DFT results

formula & symmetry & theory & remark & alloy formation enthalpy from the P6/mmm parent compounds AlB2 and TaB2 [meV per atom] \\
\hline
rhombohedral TaAl2B6 & R-3m & PET-OMAD-S (machine-learned potential) & doubtful: the cell and its end members may not have kept one structure & 14.92 \\